Computed values

MgRh$_4$Sc$_2$Zr [R$\bar{3}$m] by DFT (r2SCAN) -> average Bader volume of Sc 10.0 Å³, average Bader volume of Mg 5.5 Å³, average Bader volume of Zr 12.8 Å³, average Bader volume of Rh 23.2 Å³
Co2Fe3Sn(PO4)6 [P1] by r2SCAN+U -> number of 3d electrons per cobalt atom in filled states 7.0, band center ε_3d − E$_F$ of occupied Co states -3.25 eV, number of 3d electrons per iron atom in filled states 5.6, band center ε_3d − E$_F$ of occupied Fe states -5.63 eV, number of 5s electrons per tin atom in filled states 0.6, band center ε_5s − E$_F$ of occupied Sn states -8.60 eV
AgGaP2Se6 [Pbca] by r2SCAN+rVV10 shifted to the HSE06 gap -> theoretical absorption onset relative to the band gap 0.24 eV, absorption threshold for vertical transitions at α = 10 μm⁻¹ 3.06 eV, optical absorption coefficient for vertical transitions at a wavelength of 589 nm 0.00 per μm, η$_{max}$ of an ideal 0.5 μm thick solar cell (direct transitions only) 8.0 %
DyTiO3Cl [C2/m] by hybrid DFT (HSE06) (remark: 4f levels left out) -> theoretical E$_g$ (direct) 4.95 eV
AsI$_6$KV [P312] by r2SCAN+U+rVV10 -> net spin moment 0.00 μB per atom
Ba2PdP [P21/m] by r2SCAN+rVV10 -> electric field gradient V$_{zz}$ at P -3.11 ×10²¹ V/m², EFG asymmetry (P) 0.51
FeNNi [P4/mmm] by DFT (r2SCAN) -> average Bader volume of Ni 11.5 Å³, average Bader volume of Fe 9.0 Å³, average Bader volume of N 8.7 Å³
CaIr$_2$NbV [I$\bar{4}$m2] by DFT (r2SCAN) -> average Bader charge of Ca 1.41 e, average Bader charge of Nb 1.20 e, average Bader charge of V 1.09 e, average Bader charge of Ir -1.85 e
C$_7$H$_{11}$KO$_9$S [P$\bar{1}$] by r2SCAN+rVV10 -> distance between the nearest hydrogen and oxygen atoms 0.97 Å, distance between the nearest hydrogen and carbon atoms 1.08 Å, distance between the nearest carbon and oxygen atoms 1.24 Å, nearest-neighbour spacing d(C–C) 1.38 Å, distance between the nearest oxygen and sulfur atoms 1.45 Å, distance between the nearest potassium and oxygen atoms 2.63 Å
B$_2$CCo$_2$Y$_2$ [C2/m] by DFT (r2SCAN) -> imaginary dielectric function ε$_2$ (interband only) at 0.5 eV 49, imaginary dielectric function ε$_2$ (interband only) at 0.75 eV 34, imaginary dielectric function ε$_2$ (interband only) at 1 eV 24, imaginary dielectric function ε$_2$ (interband only) at 1.25 eV 25, imaginary dielectric function ε$_2$ (interband only) at 1.5 eV 23, imaginary dielectric function ε$_2$ (interband only) at 2 eV 16
CaCr$_2$O$_9$P$_2$ [Pnma] by hybrid DFT (HSE06) -> theoretical band-gap energy 3.81 eV
CGeSc$_4$Sn [Cmcm] by DFT (r2SCAN) -> atomic volume 20.1 Å³/atom
Hf$_3$SnTi$_3$ [P6$_3$/m] by DFT (r2SCAN) -> number of 5p electrons per tin atom in filled states 3.2, band center ε_5p − E$_F$ of occupied Sn states -3.17 eV
La3Co2In3 [C2/m] by DFT (r2SCAN) -> net spin moment 0.00 μB per atom
TaMnPd6 [P4/mmm] by DFT (r2SCAN) -> DOS(E$_F$) (with SOC) 0.24 per eV per atom
InPd$_{12}$Pt$_3$ [P4/mmm] by DFT (r2SCAN) -> heat of formation -0.14 eV atom⁻¹